DFT results

| compound | symmetry | case | theory | remark | result |
|---|---|---|---|---|---|
| tetragonal CoGa3 | #136 | r²SCAN geometry | LAK + Boltzmann transport with a constant relaxation time | the same calculation in r2SCAN missed its lab check on Hall coefficients for a constant mean free path; the mean Hall coefficient's sign depends on the scattering that is assumed | 295 K ordinary Hall coeff. (low field, B along a, − for electrons, + for holes) 0.994 ×10⁻¹⁰ m³/C; ordinary Hall resistivity per unit field ρH/B at 295 K for weak B along c (negative for electron-like conduction) -11.3 ×10⁻¹⁰ m³/C; orientationally averaged weak-field ordinary Hall coefficient at 295 K -3.10 ×10⁻¹⁰ m³/C |
| tetragonal CaZn2Ge2 | #139 | r²SCAN geometry | LAK + Boltzmann transport with a constant relaxation time | the same calculation in r2SCAN missed its lab check on Hall coefficients for a constant mean free path; a component's sign depends on the scattering that is assumed | 295 K ordinary Hall coeff. (low field, B along a, − for electrons, + for holes) 6.10 ×10⁻¹⁰ m³/C; ordinary Hall resistivity per unit field ρH/B at 295 K for weak B along c (negative for electron-like conduction) 2.75 ×10⁻¹⁰ m³/C; orientationally averaged weak-field ordinary Hall coefficient at 295 K 4.99 ×10⁻¹⁰ m³/C |
| cubic LaPt4In | #216 | r²SCAN geometry | LAK + Boltzmann transport with a constant relaxation time | the same calculation in r2SCAN missed its lab check on Hall coefficients for a constant mean free path; the mean Hall coefficient's sign depends on the scattering that is assumed | low-field ordinary Hall constant at 295 K (positive if hole-like) 3.13 ×10⁻¹⁰ m³/C |
| orthorhombic LuPt | #62 | r2SCAN-relaxed structure, b < c < a | LAK + Boltzmann transport with a constant mean free path | the same calculation in r2SCAN missed its lab check; a component's sign depends on the scattering that is assumed | 295 K ordinary Hall coeff. (low field, B along a, − for electrons, + for holes) -0.935 ×10⁻¹⁰ m³/C; ordinary RH (B ∥ b, B → 0, 295 K) -0.088 ×10⁻¹⁰ m³/C; ordinary Hall resistivity per unit field ρH/B at 295 K for weak B along c (negative for electron-like conduction) 1.24 ×10⁻¹⁰ m³/C; orientationally averaged weak-field ordinary Hall coefficient at 295 K 0.072 ×10⁻¹⁰ m³/C |
| tetragonal Hf2Cd | #139 | - | r²SCAN + Boltzmann transport with electron-phonon scattering | this method missed its lab check on Hall coefficients for a constant mean free path | 295 K ordinary Hall coeff. (low field, B along a, − for electrons, + for holes) 18.6 ×10⁻¹⁰ m³/C; ordinary Hall resistivity per unit field ρH/B at 295 K for weak B along c (negative for electron-like conduction) 2.41 ×10⁻¹⁰ m³/C; orientationally averaged weak-field ordinary Hall coefficient at 295 K 13.2 ×10⁻¹⁰ m³/C; phonon-limited Hall mobility at 295 K from direction-averaged transport coefficients 37 cm2/V·s |
| CaCdSn | P-62m | r2SCAN structure | r²SCAN+SOC + Boltzmann transport with a constant relaxation time | the same calculation in r2SCAN missed its lab check on Hall coefficients for a constant mean free path; the mean Hall coefficient's sign depends on the scattering that is assumed | 295 K ordinary Hall coeff. (low field, B along a, − for electrons, + for holes) 38.8 ×10⁻¹⁰ m³/C; ordinary Hall resistivity per unit field ρH/B at 295 K for weak B along c (negative for electron-like conduction) 14.4 ×10⁻¹⁰ m³/C; orientationally averaged weak-field ordinary Hall coefficient at 295 K 30.7 ×10⁻¹⁰ m³/C |
| Zr5AgIn3 | P63/mcm | r2SCAN structure | r²SCAN+SOC + Boltzmann transport with a constant relaxation time | the same calculation in r2SCAN missed its lab check on Hall coefficients for a constant mean free path; a component's sign depends on the scattering that is assumed; so anisotropic that a polycrystal's value can lie far from the mean | 295 K ordinary Hall coeff. (low field, B along a, − for electrons, + for holes) -2.17 ×10⁻¹⁰ m³/C; ordinary Hall resistivity per unit field ρH/B at 295 K for weak B along c (negative for electron-like conduction) 13.2 ×10⁻¹⁰ m³/C; orientationally averaged weak-field ordinary Hall coefficient at 295 K 2.94 ×10⁻¹⁰ m³/C |
| C40 TaSi2 | #180 | r²SCAN geometry | r²SCAN + Boltzmann transport with a constant mean free path | this method missed its lab check; the mean Hall coefficient's sign depends on the scattering that is assumed | 295 K ordinary Hall coeff. (low field, B along a, − for electrons, + for holes) 1.21 ×10⁻¹⁰ m³/C; ordinary Hall resistivity per unit field ρH/B at 295 K for weak B along c (negative for electron-like conduction) 5.07 ×10⁻¹⁰ m³/C; orientationally averaged weak-field ordinary Hall coefficient at 295 K 2.50 ×10⁻¹⁰ m³/C |
| ullmannite-type PdSbS | - | r²SCAN geometry | HSE06 + Boltzmann transport with a constant relaxation time | the same calculation in r2SCAN missed its lab check on Hall coefficients for a constant mean free path; the mean Hall coefficient's sign depends on the scattering that is assumed | low-field ordinary Hall constant at 295 K (positive if hole-like) -9.66 ×10⁻¹⁰ m³/C |
| TaNi3 | P21/m | r2SCAN structure, axes a < b < c | HSE06 + Boltzmann transport with a constant relaxation time | the same calculation in r2SCAN missed its lab check on Hall coefficients for a constant mean free path; the mean Hall coefficient's sign depends on the scattering that is assumed; so anisotropic that a polycrystal's value can lie far from the mean | orientationally averaged weak-field ordinary Hall coefficient at 295 K 4.72 ×10⁻¹⁰ m³/C |
| Sr5Al9 | R-3m | r2SCAN structure | r²SCAN+SOC + Boltzmann transport with a constant mean free path | the same calculation in r2SCAN missed its lab check; so anisotropic that a polycrystal's value can lie far from the mean | 295 K ordinary Hall coeff. (low field, B along a, − for electrons, + for holes) 6.22 ×10⁻¹⁰ m³/C; ordinary Hall resistivity per unit field ρH/B at 295 K for weak B along c (negative for electron-like conduction) 3.00 ×10⁻¹⁰ m³/C; orientationally averaged weak-field ordinary Hall coefficient at 295 K 5.15 ×10⁻¹⁰ m³/C |
| tetragonal Hf2Si | #140 | r²SCAN geometry | r²SCAN + Boltzmann transport with a constant relaxation time | this method missed its lab check on Hall coefficients for a constant mean free path; a component's sign depends on the scattering that is assumed; so anisotropic that a polycrystal's value can lie far from the mean | 295 K ordinary Hall coeff. (low field, B along a, − for electrons, + for holes) 1.92 ×10⁻¹⁰ m³/C; ordinary Hall resistivity per unit field ρH/B at 295 K for weak B along c (negative for electron-like conduction) 23.8 ×10⁻¹⁰ m³/C; orientationally averaged weak-field ordinary Hall coefficient at 295 K 9.21 ×10⁻¹⁰ m³/C |
| parkerite-type Rh3Bi2S2 | - | r2SCAN-relaxed structure, c < b < a | r²SCAN + Boltzmann transport with a constant relaxation time | this method missed its lab check on Hall coefficients for a constant mean free path; a component's sign depends on the scattering that is assumed; so anisotropic that a polycrystal's value can lie far from the mean | orientationally averaged weak-field ordinary Hall coefficient at 295 K -1.29 ×10⁻¹⁰ m³/C |
| orthorhombic BaRhIn2 | #63 | r²SCAN geometry, a < c < b setting | r²SCAN+SOC + Boltzmann transport with a constant relaxation time | the same calculation in r2SCAN missed its lab check on Hall coefficients for a constant mean free path | 295 K ordinary Hall coeff. (low field, B along a, − for electrons, + for holes) -0.216 ×10⁻¹⁰ m³/C; ordinary RH (B ∥ b, B → 0, 295 K) 5.38 ×10⁻¹⁰ m³/C; ordinary Hall resistivity per unit field ρH/B at 295 K for weak B along c (negative for electron-like conduction) 2.31 ×10⁻¹⁰ m³/C; orientationally averaged weak-field ordinary Hall coefficient at 295 K 2.49 ×10⁻¹⁰ m³/C |
| LaPd3S4 | Pm-3n | r2SCAN structure | PBEsol + Boltzmann transport with a constant relaxation time | the same calculation in r2SCAN missed its lab check on Hall coefficients for a constant mean free path; the mean Hall coefficient's sign depends on the scattering that is assumed | low-field ordinary Hall constant at 295 K (positive if hole-like) -6.94 ×10⁻¹⁰ m³/C |
| CuPtAsS2 | Cmc21 | r2SCAN structure, axes a < c < b | PBEsol + Boltzmann transport with a constant relaxation time | the same calculation in r2SCAN missed its lab check on Hall coefficients for a constant mean free path; its Fermi surface is small, so slight doping could change this greatly; it has a gap, or nearly one, in some functional, so may be no metal | 295 K ordinary Hall coeff. (low field, B along a, − for electrons, + for holes) -184 ×10⁻¹⁰ m³/C; ordinary RH (B ∥ b, B → 0, 295 K) -76.1 ×10⁻¹⁰ m³/C; ordinary Hall resistivity per unit field ρH/B at 295 K for weak B along c (negative for electron-like conduction) -47.2 ×10⁻¹⁰ m³/C; orientationally averaged weak-field ordinary Hall coefficient at 295 K -102 ×10⁻¹⁰ m³/C |
| hexagonal LuCuSn | #194 | r²SCAN geometry | HSE06 + Boltzmann transport with a constant relaxation time | the same calculation in r2SCAN missed its lab check on Hall coefficients for a constant mean free path; the mean Hall coefficient's sign depends on the scattering that is assumed | 295 K ordinary Hall coeff. (low field, B along a, − for electrons, + for holes) 2.44 ×10⁻¹⁰ m³/C; ordinary Hall resistivity per unit field ρH/B at 295 K for weak B along c (negative for electron-like conduction) 4.20 ×10⁻¹⁰ m³/C; orientationally averaged weak-field ordinary Hall coefficient at 295 K 3.03 ×10⁻¹⁰ m³/C |
| orthorhombic LuCoC2 | #38 | lattice constants ordered as a < b < c | PBEsol + Boltzmann transport with electron-phonon scattering | the same calculation in r2SCAN missed its lab check on Hall coefficients for a constant mean free path; so anisotropic that a polycrystal's value can lie far from the mean | 295 K ordinary Hall coeff. (low field, B along a, − for electrons, + for holes) 6.11 ×10⁻¹⁰ m³/C; ordinary RH (B ∥ b, B → 0, 295 K) 0.509 ×10⁻¹⁰ m³/C; ordinary Hall resistivity per unit field ρH/B at 295 K for weak B along c (negative for electron-like conduction) -3.65 ×10⁻¹⁰ m³/C; orientationally averaged weak-field ordinary Hall coefficient at 295 K 0.989 ×10⁻¹⁰ m³/C; phonon-limited Hall mobility at 295 K from direction-averaged transport coefficients 2.9 cm2/V·s |
| monoclinic Ni5Sb2 | #12 | r2SCAN-relaxed structure, b < c < a | HSE06 + Boltzmann transport with a constant mean free path | the same calculation in r2SCAN missed its lab check; the mean Hall coefficient's sign depends on the scattering that is assumed | orientationally averaged weak-field ordinary Hall coefficient at 295 K 0.010 ×10⁻¹⁰ m³/C |
| MgAuGa | P-62m | r2SCAN structure | r²SCAN+SOC + Boltzmann transport with a constant mean free path | the same calculation in r2SCAN missed its lab check; the mean Hall coefficient's sign depends on the scattering that is assumed | 295 K ordinary Hall coeff. (low field, B along a, − for electrons, + for holes) -0.039 ×10⁻¹⁰ m³/C; ordinary Hall resistivity per unit field ρH/B at 295 K for weak B along c (negative for electron-like conduction) 2.45 ×10⁻¹⁰ m³/C; orientationally averaged weak-field ordinary Hall coefficient at 295 K 0.790 ×10⁻¹⁰ m³/C |
| ScPt2Si | Cmcm | r2SCAN structure, axes a < c < b | PBEsol + Boltzmann transport with a constant mean free path | the same calculation in r2SCAN missed its lab check; a component's sign depends on the scattering that is assumed; so anisotropic that a polycrystal's value can lie far from the mean | 295 K ordinary Hall coeff. (low field, B along a, − for electrons, + for holes) -6.00 ×10⁻¹⁰ m³/C; ordinary RH (B ∥ b, B → 0, 295 K) 2.32 ×10⁻¹⁰ m³/C; ordinary Hall resistivity per unit field ρH/B at 295 K for weak B along c (negative for electron-like conduction) 2.91 ×10⁻¹⁰ m³/C; orientationally averaged weak-field ordinary Hall coefficient at 295 K -0.256 ×10⁻¹⁰ m³/C |
| orthorhombic TiCuSi | #62 | DFT-r2SCAN optimised structure, b0 < a0 < c0 | PBEsol + Boltzmann transport with a constant relaxation time | the same calculation in r2SCAN missed its lab check on Hall coefficients for a constant mean free path | 295 K ordinary Hall coeff. (low field, B along a, − for electrons, + for holes) 0.752 ×10⁻¹⁰ m³/C; ordinary RH (B ∥ b, B → 0, 295 K) 5.76 ×10⁻¹⁰ m³/C; ordinary Hall resistivity per unit field ρH/B at 295 K for weak B along c (negative for electron-like conduction) 2.61 ×10⁻¹⁰ m³/C; orientationally averaged weak-field ordinary Hall coefficient at 295 K 3.04 ×10⁻¹⁰ m³/C |
| filled skutterudite LaRu4Sb12 | - | r²SCAN geometry | PBEsol + Boltzmann transport with a constant mean free path | the same calculation in r2SCAN missed its lab check | low-field ordinary Hall constant at 295 K (positive if hole-like) 16.1 ×10⁻¹⁰ m³/C |
| orthorhombic Ta2NiSe5 | #63 | r2SCAN-relaxed structure, a < b < c | PBEsol + Boltzmann transport with a constant mean free path | the same calculation in r2SCAN missed its lab check; without dispersion, so weakly bound layers or chains may lie too far apart; the mean Hall coefficient's sign depends on the scattering that is assumed; so anisotropic that a polycrystal's value can lie far from the mean | 295 K ordinary Hall coeff. (low field, B along a, − for electrons, + for holes) -147 ×10⁻¹⁰ m³/C; ordinary RH (B ∥ b, B → 0, 295 K) 60.6 ×10⁻¹⁰ m³/C; ordinary Hall resistivity per unit field ρH/B at 295 K for weak B along c (negative for electron-like conduction) -34.3 ×10⁻¹⁰ m³/C; orientationally averaged weak-field ordinary Hall coefficient at 295 K -40.2 ×10⁻¹⁰ m³/C |